CdTe in #181, Cd$_\text{Te}$ defect by r2SCAN+rVV10 with HSE06 band edges (remark: further charges may be stable; From another starting structure this defect rearranged the whole cell, so a lower form exists, its energies are upper limits, and its levels may be wrong) → charge-state transition level (2+/0) referenced to the VBM 0.67 eV, charge-state transition level (2+/0) under the CBM 0.25 eV
SrCaTeSe in #160, La$_\text{Sr}$ defect, at the chemical potential limit most favorable to the defect by r2SCAN+rVV10 with HSE06 band edges → defect formation energy of the +1 charge state for E$_F$ at the valence band edge -1.80 eV, defect formation energy of the 0 charge state for E$_F$ at the valence band edge 0.57 eV
BaP$_3$ in #12, N$_\text{P}$ defect, crystallographic position 8j, x/a = 0.08, y/b = 0.27, z/c = 0.71 by r2SCAN+rVV10 with HSE06 band edges → E$_{ZPL}$ (electron capture, initial charge +1) 0.99 eV, reorganization energy for electron capture by the q = +1 defect 0.35 eV, average vibrational quantum for electron capture by a centre of charge +1 38 meV, Huang–Rhys factor S (lower bound, electron capture, q = +1) 9.1, classical barrier height E$_b$ for radiationless electron capture at defect charge +1 0.30 eV, emission maximum assuming radiative electron capture by a center of charge +1 0.65 eV
Mg$_2$Zn$_3$SeS$_4$ in #119, Va$_\text{Mg}$ defect by DD-RSH-CAM (remark: further charges may be stable) → charge-state transition level (4+/3+) referenced to the VBM 0.27 eV, charge-state transition level (4+/3+) under the CBM 3.99 eV, charge-state transition level (3+/2+) referenced to the VBM 0.49 eV, charge-state transition level (3+/2+) under the CBM 3.77 eV, charge-state transition level (2+/0) referenced to the VBM 1.11 eV, charge-state transition level (2+/0) under the CBM 3.14 eV